| Formula | Symmetry | Case | Method | Remark | Result |
|---|---|---|---|---|---|
| amorphous InGaZnO₄ quenched at 3 K/ps | - | Zn atom (bonded to 4 O; 2.07 Å from the defect) at an O vacancy (charge +2; the missing O was bonded to 1 In, 1 Ga and 2 Zn; nearest metals Zn at 2.1 Å, Zn at 2.3 Å, In at 2.5 Å, Zn at 3.0 Å and Ga at 3.1 Å) | LAK on r²SCAN geometries | such values missed their lab check; a learned potential made the glass; includes a lasting rearrangement of the glass | QCC C_Q for Zn-67 35.8 MHz |
| one additional Sn atom in an amorphous SiOₓ network with x = 1.5 | - | charge state q = 0, lowest-energy site per supercell, averaged over supercells | r²SCAN | this method missed its lab check; the glass is a bond-switching model | nearest-neighbour distance from Sn 2.33 Å |
| free-standing (111) slab of monoclinic (P21/c) HfO₂ with 2 cation layers | - | 4 × (O → 2 F) per face per cell, cell area 49 Å² | r²SCAN+rVV10 | not checked against measurements; it may have no barrier to the lower form; only metastable | E_surf (mean of both faces, relative to the crystal and free HF and H2O at 0 K) -0.7 J m⁻²; E − E_ref (ref.: bulk monoclinic P21/c with isolated HF and H₂O at 0 K) -538.2 meV per cation; reaction energy ΔEr of the pristine film with HF, releasing H₂O, per O replaced by 2 F (negative if favourable) -1.814 eV; ΔE above the lowest-energy configuration found for the same film 60 meV per cation; abs(E_vac(top face) − E_vac(bottom face)) 0.00 eV; ionisation energy change ΔIE from the bare film (bulk band-edge reference, two-face average) 2.81 eV |
| transition state in the aqueous cleavage of the Si-O bond of Si(CH3)2(OH)-OSi(OH)3 (a cluster model of a low-k organosilicate) by F⁻ | - | 3 further explicit waters, etchant at 1 mol/L, direct path with no adduct; at this point: Si-F forms and Si-O breaks | ωB97M-V/SMD//B3LYP-D4 | - | Wiberg bond index of the Si–O bond to the leaving group 0.49; partial charge on the central Si from IAO population analysis 1.70 e; IAO atomic charge on the departing O atom -0.99 e; Si-F Wiberg bond order (forming bond) 0.47 |
| non-crystalline Ga₂O₃ | - | O atom (bonded to 3 Ga at 1.80 to 2.08 Å), quenched structure 1, no defects | HSE06 on r²SCAN geometries | such values missed their lab check; a learned potential made the glass | oxygen-17 quadrupolar coupling C_Q -4.15 MHz |
| hydrogenated a-Si containing 10 atomic percent hydrogen (represented by H₁₂Si₁₀₈) | - | one NH3 molecule, lowest-energy site in one cell, centered 2.64 Å from the nearest atom of the pristine glass, shortest H–H contact 1.87 Å | r²SCAN on r²SCAN+rVV10 geometries | not checked against measurements; a learned potential made the glass; bonds of the glass change; counted from a lower form of the glass | solution energy (relative to the free gas, negative if bound) -1.03 eV |
| a-InGaZnO (In:Ga:Zn = 1:1:4) | - | quenched structure 1, no defects | HSE06 ΔSCF on r²SCAN geometries | such values missed their lab check; a learned potential made the glass | shift in mean XPS binding energy difference (O 1s − In 3d), referenced to crystalline In₂O₃ 0.09 eV; shift in mean XPS binding energy difference (O 1s − Ga 2p), referenced to crystalline β-phase Ga₂O₃ -0.17 eV; shift in mean XPS binding energy difference (O 1s − Zn 2p), referenced to crystalline ZnO -0.35 eV |
| amorphous Al2O3 with 7.2 F per nm² | - | surface Al atom (bonded to 4 O and F, and to F of the adsorbate; 1.8 Å below the adsorbate-free surface's top heavy atom) beside intact adsorbed NF3, coverage 0.90 per nm² | r²SCAN ΔSCF on r²SCAN+rVV10 geometries | its lab check passed, but had no case like this; one small patch, and a learned potential made the glass; the surface is metastable, as it has a lower form; partly dissociated, with a bond stretched by over 18%; at best metastable, as a reacted form is lower | XPS chemical shift of Al 2p3/2 from the substrate component 0.89 eV; ΔBE_initial(Al 2p3/2) vs. substrate peak 0.68 eV; ΔBE_final(Al 2p3/2) vs. substrate peak 0.21 eV |
| gas-phase electron-impact dissociative ionization e + RuH₂(CO) → RuH(CO)⁺ + H + 2e | - | - | r²SCAN-D4//ωB97X-D3(BJ) | not checked against measurements | minimum energy thermochemically required for the reaction at 0 K 11.08 eV |
| clean W(110) | - | reaction Hf(NMe2)4 → C8H23HfN4* + H* (by C-H scission; Hf(NMe2)4 = tetrakis(dimethylamido)hafnium) at a full inhibitor layer of hexamethyldisilazane (bound by SiMe3(NHSiMe3) → Si2C6H18N* + ½ H2; 2.0 per nm²), less one molecule per cell,, lateral cell area: 1.48 nm² | optB88-vdW//r²SCAN+rVV10 | not checked against measurements; other bonds change too | ETS − E(separated reactants) -0.90 eV; ΔETS, inhibited minus uninhibited surface, each at its best site 2.03 eV; adsorbed-product state energy with respect to the isolated reactants -2.02 eV |
| reaction C₄F₁₀(g) → CF₃CFCF₂CF₃(g) + F(g) | - | parent molecule: decafluorobutane | B2GP-PLYP-D3(BJ)//ωB97X-D3(BJ) | not checked against measurements | D_0 4.79 eV |
| intermediate in the gas-phase exchange of ligands between RhCl(CO)₂ and BH₃ to give RhH(CO)₂ and BH₂Cl | - | singlet, with both the reactant and the product bonds | ωB97M-V//ωB97X-D3(BJ) | not checked against measurements | 298 K enthalpy referenced to the isolated reactants -175.4 kJ/mol |
| polar o-ZrO₂ with 18.8% of the cations replaced by Ti | - | fully relaxed (zero stress), one Zr₂₆Ti₆O₆₄ SQS realization, single ferroelectric domain, Voigt axes 1 ∥ long lattice vector and 3 ∥ P counted from fluorite | r²SCAN+rVV10 | - | clamped-ion elastic constant C33 431 GPa |
| thermal ALD of Ru on Ru(0001) from Ru(Me-amd)2(CO)2, then O2, then H2 | - | doses: 10 Pa for 2 s then 100 Pa for 10 s then 100 Pa for 10 s, with 5 s purges, Me-amd: N,N'-dimethylacetamidinate | a mean-field microkinetic model on r²SCAN+rVV10//rev-vdW-DF2 (worse than guessing on published processes) | this model missed its lab check; the model has no sink for the precursor's carbon, so any that stays limits growth; no growth of Ru; that may be false, as this functional puts deposition too far uphill | net Ru loading per cycle at T = 200 °C 0.013 atoms/nm² |
| wurtzite InN | P6₃mc | Al_In center, charge state 0, 1×10²⁰ defects per cm³ | PBEsol (partly with r²SCAN force constants) + T-matrix and Boltzmann transport | the same calculation in r2SCAN missed its lab check; the host's gap nearly or wholly closes in this functional | mean defect scattering rate of 0.5 THz phonons 0.020 ns⁻¹; mean defect scattering rate of 1 THz phonons 0.31 ns⁻¹; mean defect scattering rate of 1.5 THz phonons 1.6 ns⁻¹; mean defect scattering rate of 2 THz phonons 4.8 ns⁻¹; mean defect scattering rate of 3 THz phonons 34 ns⁻¹; mean defect scattering rate of 4 THz phonons 58 ns⁻¹ |
| RhHCl₂* + H* → RhCl₂* + H₂* on RhAl(110) (Al/Rh termination) | - | - | rev-vdW-DF2 | this method puts whole depositions too far uphill | reaction energy E_rxn, non-interacting separate adsorbates 0.16 eV |
| Ag | Fm-3m | Fe on Ag's site | RPBE | a doubtful electronic state; the same calculation in PBEsol missed its lab check | isotropic elastic dipole (positive for lattice expansion) -2.2 eV |
| wurtzite ZnO with 4.17% Li and 4.17% Y on the cation sublattice | - | single-domain, fully relaxed Zn₄₄Li₂Y₂O₄₈ supercell, one special quasi-random structure | r²SCAN+rVV10 | not checked against measurements | piezoelectric tensor component e33 1.59 C/m2; piezoelectric tensor component e31 -0.71 C/m2; piezoelectric tensor component e15 -0.52 C/m2; piezoelectric stress constant e31,f of a clamped thin film -1.66 C/m2 |
| sinoite (Si₂ON₂) | - | Pb_Si center | r²SCAN with HSE06 band edges | a further charge may be stable | highest stable charge state 1 e |
| reaction CH₂C(CH₂)CCH* → CH₂C(CH)CCH* + H* on Ru/Si-terminated CsCl-type RuSi(110) | - | - | optB88-vdW//rev-vdW-DF2 | not checked against measurements | reaction energy E_rxn, non-interacting separate adsorbates 0.39 eV |
| antiparallel bilayer van der Waals heterostructure of SnSe₂ on HfSe₂ switching from the AbC AcB to the AbC BaC state by sliding | - | stacking listed bottom to top, anions in uppercase, layers strained to a common in-plane lattice constant | LDA | not checked against measurements; the LDA lacks long-range dispersion | interlayer binding energy (in AbC AcB stacking) 12.49 meV/Å² |
| zinc-blende AlP | F-43m | Y_Al center, charge state 0, 1×10²⁰ defects per cm³ | PBEsol (partly with r²SCAN force constants) + T-matrix and Boltzmann transport | the same calculation in r2SCAN missed its lab check; from a small supercell, whose images affect the defect strongly | loss of lattice thermal conductivity (LTC) at 300 K 57 %; defect contribution to the thermal resistivity at 300 K 16 m K/kW |
| surface reaction CHCCH(a) → CHC(a) + CH(a) over Si-terminated IrSi(011) (axes b < a < c) | - | - | optB88-vdW//rev-vdW-DF2 | the same calculation in rev-vdW-DF2 missed its lab check | activation energy from the adsorbed reactant 1.96 eV |
| RhSi | Pnma | (010)-oriented surface, axes: 5.6 × 3.1 × 6.4 Å | RPBE//rev-vdW-DF2 | not checked against measurements | work function 4.6 eV |
| rutile TiO₂ with 1 Ti replaced by Al and 1 O by F in a supercell of 8 formula units | - | (101) epilayer commensurately strained on SnO₂, most stable atomic arrangement identified, sp. gr. P1, crystallographic axes of ideal rutile | PBEsol on r²SCAN+rVV10 geometries | not checked against measurements; for one orientation of the dopants | mean Born effective charge Z*aa of Al 3.51 e; mean Born charge of aluminum in the b direction 3.51 e; average Born effective charge of Al along the c axis 3.92 e; mean Born effective charge Z*aa of Ti 5.17 e; mean Born charge of titanium in the b direction 5.16 e; average Born effective charge of Ti along the c axis 6.70 e |
| dissociation of gaseous GaH₃(PH₃) into GaH₃ and PH₃ | - | - | PBE0-D3(BJ)//ωB97X-D3(BJ) | not checked against measurements | D_0 0.55 eV |
| hydrogenated amorphous silicon carbonitride (SiCN:H) with 39% H (modelled as Si36N22C28H54) | - | reaction Si-H + NH3 → Si-NH2 + H2 of one molecule with one Si-H bond, at one 1.5 Å bond picked for a low transition state, with the attacked Si bonded to 2 H, 1 N and 1 C, and the leaving H to 1 Si | r²SCAN on r²SCAN+rVV10 geometries | barely checked against measurements; the glass is a bond-switching model; probably about 0.2 eV too low, to judge by coupled cluster on molecules; the highest of 2 saddles | E(TS) − E(free molecule) − E(empty glass) 1.11 eV; transition-state energy above the molecule's lowest state beside the bond 1.32 eV |
| gas-phase reaction P(OEt)3 → PH(OEt)2 + MeCHO | - | - | transition-state theory on ωB97M(2)//PBE0-D3(BJ) | not checked against measurements | log10 of the high-pressure-limit rate constant in s⁻¹ at 200 °C -16.6; log10 of the high-pressure-limit rate constant in s⁻¹ at 300 °C -11.5; log10 of the high-pressure-limit rate constant in s⁻¹ at 400 °C -7.8 |
| S-decorated Σ19 (116)/[1-10] STGB in BCC Mo | - | interstitial solute, 3.27×10¹⁴ atoms/cm² | LAK + Landauer transport | the same calculation in r2SCAN missed its lab check on pure metals' clean boundaries; the solute changed the boundary's structure; may not be converged | increase in resistance-area product over the clean boundary 0.329 fΩ m²; AR 1.23 fΩ m²; R̄ 59.4 %; Landauer conductance per unit area 0.4847 ×10¹⁵ S/m² |
| WSi₂ | - | (2 1 -1) free surface, C11b structure, unreconstructed, vicinal to (110), second lowest-energy edge termination in PBEsol at midway chemical potentials, whose least coordinated atom is Si with 5 neighbours, with 1 more Si atom per period than the crystal and its terraces would have | r²SCAN+rVV10 on rescaled PBEsol geometries | not checked against measurements | E_surf (chemical potentials midway between the pure elements' limits) 2.9 J m⁻² |
| an isolated pair of neutral V and Te atoms | - | lowest electronic state found, positive if the Te end is positive | scalar-relativistic r²SCAN | - | dipole moment at R = 0.3 Å 1.11 D; dipole moment at R = 0.35 Å 1.86 D; dipole moment at R = 0.4 Å -0.38 D; dipole moment at R = 0.45 Å -2.28 D; dipole moment at R = 0.5 Å -1.06 D; dipole moment at R = 0.6 Å -0.44 D |
| ordered Hf₀.₅Zr₀.₅O₂ | Pc | Oᵢ–Hᵢ pair, polar orthorhombic phase, Hf and Zr in alternate (001) planes, charge -3, C1 symmetry, atom: the defect's O, with 2 Zr, 1 Hf, 4 O and 1 H as neighbours | r²SCAN | - | largest wavenumber from the one-atom partial Hessian (rest of the lattice frozen) 654 cm^-1; Einstein wavenumber along the intermediate principal axis (all other atoms fixed) 575 cm^-1; Einstein wavenumber along the softest principal axis (all other atoms fixed) 454 cm^-1 |